{"formula": "a-GaZnO (Ga:Zn = 2:1)", "case": "Ga atom (neighbours O at 1.83, 1.85, 1.88 and 1.91 Å; nearest metal Ga at 2.90 Å; 1.93 Å from the defect) at an O vacancy (charge +2; the missing O was bonded to 2 Ga and 1 Zn; nearest metals Zn at 1.9 Å, Ga at 1.9 Å, Ga at 3.0 Å, Zn at 3.3 Å and Ga at 3.5 Å)", "xc": "DFT-r2SCAN", "remark": "not checked against measurements; a learned potential made the glass; without the cell's charged background, about 0.2 eV higher per unit of positive charge; with the core hole its sign may differ", "initial-state Ga 1s binding-energy shift (relative to its element's mean in the defect-free film) [eV]": 0.92, "initial-state Ga 1s binding-energy shift (relative to the same atom without the defect) [eV]": 1.03}
{"formula": "non-crystalline In–Ga–Zn oxide with [In]:[Ga]:[Zn] = 3:2:1", "case": "Ga atom (bonded to 4 O; 3.74 Å from the defect) at an O vacancy (charge +2; the missing O was bonded to 2 In and 1 Ga; nearest metals Ga at 2.1 Å, In at 2.4 Å, In at 2.4 Å, In at 3.5 Å and Ga at 3.7 Å)", "xc": "DFT-r2SCAN", "remark": "not checked against measurements; a learned potential made the glass; without the cell's charged background, about 0.2 eV higher per unit of positive charge; with the core hole its sign may differ", "initial-state Ga 1s binding-energy shift (relative to its element's mean in the defect-free film) [eV]": -0.26, "initial-state Ga 1s binding-energy shift (relative to the same atom without the defect) [eV]": 0.20}
{"formula": "a-InGaO (In:Ga = 1:2)", "case": "Ga atom (with a share of the trapped electrons; neighbours O at 1.89, 1.90 and 1.90 Å; nearest metal In at 2.70 Å; 1.47 Å from the defect) at an O vacancy (charge 0; the missing O was bonded to 1 In and 2 Ga; nearest metals Ga at 1.5 Å, In at 1.5 Å, Ga at 2.5 Å, Ga at 3.3 Å and In at 3.4 Å)", "xc": "DFT-r2SCAN", "remark": "not checked against measurements; a learned potential made the glass; with the core hole its sign may differ", "initial-state Ga 1s binding-energy shift (relative to its element's mean in the defect-free film) [eV]": -0.04, "initial-state Ga 1s binding-energy shift (relative to the same atom without the defect) [eV]": 0.08}
{"formula": "a-GaZnO (Ga:Zn = 5:1)", "case": "Ga atom (bonded to 4 O; 2.31 Å from the defect) at interstitial H (charge +1; as a hydroxyl; nearest metals Ga at 2.3 Å, Ga at 2.5 Å, Zn at 2.6 Å, Ga at 2.6 Å and Zn at 3.1 Å)", "xc": "DFT-r2SCAN", "remark": "not checked against measurements; a learned potential made the glass; without the cell's charged background, about 0.2 eV higher per unit of positive charge; with the core hole its sign may differ", "initial-state Ga 1s binding-energy shift (relative to its element's mean in the defect-free film) [eV]": 0.18, "initial-state Ga 1s binding-energy shift (relative to the same atom without the defect) [eV]": 0.19}
{"formula": "a-GaZnO (Ga:Zn = 1:1)", "case": "Ga atom (bonded to 4 O; 2.07 Å from the defect) at an O vacancy (charge +2; the missing O was bonded to 2 Ga and 1 Zn; nearest metals Ga at 2.0 Å, Ga at 2.1 Å, Zn at 2.5 Å, Ga at 3.3 Å and Ga at 3.4 Å)", "xc": "DFT-r2SCAN", "remark": "not checked against measurements; a learned potential made the glass; without the cell's charged background, about 0.2 eV higher per unit of positive charge; with the core hole its sign may differ", "initial-state Ga 1s binding-energy shift (relative to its element's mean in the defect-free film) [eV]": 0.29, "initial-state Ga 1s binding-energy shift (relative to the same atom without the defect) [eV]": 0.22}
{"formula": "non-crystalline In–Ga–Zn oxide with [In]:[Ga]:[Zn] = 1:4:1", "case": "Ga atom (bonded to 4 O; 3.60 Å from the defect) at interstitial H (charge -1; as a hydroxyl; nearest metals In at 2.4 Å, Ga at 2.5 Å, Ga at 2.7 Å, In at 2.8 Å and In at 2.8 Å)", "xc": "DFT-r2SCAN", "remark": "not checked against measurements; a learned potential made the glass; metals trap two of the electrons, and in HSE06 such forms are almost never as stable as charge +1; includes a lasting rearrangement of the glass; without the cell's charged background, about 0.2 eV higher per unit of positive charge; with the core hole its sign may differ", "initial-state Ga 1s binding-energy shift (relative to its element's mean in the defect-free film) [eV]": 0.24, "initial-state Ga 1s binding-energy shift (relative to the same atom without the defect) [eV]": -0.08}
{"formula": "a-InGaO (In:Ga = 1:5)", "case": "Ga atom (bonded to 4 O; 3.81 Å from the defect) at interstitial H (charge -1; as a hydroxyl; nearest metals Ga at 2.5 Å, In at 2.7 Å, Ga at 2.7 Å, Ga at 2.9 Å and Ga at 2.9 Å)", "xc": "DFT-r2SCAN", "remark": "not checked against measurements; a learned potential made the glass; metals trap two of the electrons, and in HSE06 such forms are almost never as stable as charge +1; without the cell's charged background, about 0.2 eV higher per unit of positive charge; with the core hole its sign may differ", "initial-state Ga 1s binding-energy shift (relative to its element's mean in the defect-free film) [eV]": -0.15, "initial-state Ga 1s binding-energy shift (relative to the same atom without the defect) [eV]": -0.05}
{"formula": "amorphous In-Ga-Zn oxide (In:Ga:Zn = 2:3:1)", "case": "Ga atom (neighbours O at 1.84, 1.90 and 1.91 Å; H at 1.53 Å; nearest metal Ga at 2.87 Å; 1.53 Å from the defect) at an O vacancy with one H 3.9 Å away (charge -1; as H on metal; the missing O was bonded to 1 In, 2 Ga and 1 Zn; the metals nearest to the vacant site are Zn at 1.5 Å, Ga at 1.8 Å, Ga at 2.1 Å, Zn at 2.6 Å and In at 3.6 Å)", "xc": "DFT-r2SCAN", "remark": "not checked against measurements; a learned potential made the glass; metals trap two of the electrons, and in HSE06 such forms are almost never as stable as charge +1; without the cell's charged background, about 0.2 eV higher per unit of positive charge; with the core hole its sign may differ", "initial-state Ga 1s binding-energy shift (relative to its element's mean in the defect-free film) [eV]": 0.17, "initial-state Ga 1s binding-energy shift (relative to the same atom without the defect) [eV]": 0.14}
{"formula": "a-InGaO (In:Ga = 2:1)", "case": "Ga atom (bonded to 5 O; 3.36 Å from the defect) at an O vacancy (charge 0; the missing O was bonded to 2 In and 2 Ga; nearest metals Ga at 1.6 Å, In at 2.1 Å, Ga at 2.2 Å, In at 2.4 Å and Ga at 3.4 Å)", "xc": "DFT-r2SCAN", "remark": "not checked against measurements; a learned potential made the glass; the structure isn't a minimum in HSE06; with the core hole its sign may differ", "initial-state Ga 1s binding-energy shift (relative to its element's mean in the defect-free film) [eV]": 0.04, "initial-state Ga 1s binding-energy shift (relative to the same atom without the defect) [eV]": -0.01}